r2SCAN+rVV10 gives Cd5HgLi12S12 (C2, No. 5) a formation energy per atom of -1.16 eV atom⁻¹.
r²SCAN gives OsCaK2O6 (Fm-3m, No. 225) a ρ of 4.70 g/cm³, a formation energy ΔEcp relative to the most competing phases of -42 meV atom⁻¹ and an atomisation energy per atom of 4.76 eV atom⁻¹.
r2SCAN+rVV10 gives RbY21Ni14Si14Cl14 (P-3) (remark: the magnetic order is undecided) a magnetic moment of 0.03 μB per atom.
r2SCAN, averaged at 300 K, over all directions gives Al3Be2Zn2Li3S10 (I-42d, No. 122) an average hole effective mass of 1.41 m0.
r2SCAN+rVV10, against HSE06's band edges gives P substituting for S (PS) in As4S6 (Fd-3m, No. 227) an EC − ED of 1.33 eV, an acceptor transition level relative to the valence band maximum of 1.95 eV, a trap depth of the deepest defect level, relative to the nearest band edge of 1.33 eV, a photon energy at the acceptor emission maximum of 1.39 eV and a classical capture barrier of 0.86 eV.
r²SCAN gives Al10Tc9Ge8 (I4mm, No. 107) a G-modulus of 143 GPa and an elastic modulus of 342 GPa.
r2SCAN+rVV10 predicts that the As2Se2S (40-1) surface (C2/m, No. 12) has a surface energy γ of 0.27 J m⁻².
G0W0@r2SCAN gives SrLaO2HSe (R-3m, No. 166) a calculated Eg^G₀W₀ of 3.89 eV.
diffusion Monte Carlo on cohesion (with LDA's fixed nodes) gives CuAu-ordered AlCuSe2 (P-4m2, No. 115) an atomisation energy per atom calculated with diffusion QMC of 3.70 eV atom⁻¹.
r2SCAN+rVV10 gives a neutral Cl vacancy in TlSr2Cl5 (P21/c) a M_tot(with vacancy) − M_tot(pristine) of 1 μB.
r2SCAN+rVV10 gives ZnMgSe2 (Pmn2_1, No. 31) a volume per atom of 24.2 Å^3/atom.
r2SCAN, initial state alone gives PtSiS (Pca2_1, No. 29) (element: Si) an average Si 2p3/2 binding energy in the initial-state approximation of 98.94 eV and a maximum Si 2p3/2 BE difference between sites (initial-state estimate) of 0.00 eV.
r²SCAN gives Ba3Ca3IrGa2 (P-62m) a volume per atom of 34.0 Å^3/atom.
r²SCAN predicts that BiLaO3 (C2/m, No. 12) has a calculated direct band gap of 2.09 eV.
r2SCAN+U+rVV10 predicts that Ti6Ba2O13 (C2/m, No. 12) has a volume per atom of 12.7 Å^3/atom.
r2SCAN+U predicts that NiMo2O7 (P21212) (element: O) has a formation energy of a surface O vacancy of 2.75 eV.